Simulation summary

SrBi2Nb2O9 (Cmc21)
functional: HSE
calculated band gap E$_g$: 3.64 eV
measured: band gap 3.43 eV (orthorhombic)

monoclinic Al$_2$SeS$_2$ (Cc)
functional: G0W0 with spin-orbit coupling
calculated band gap E$_g$: 3.90 eV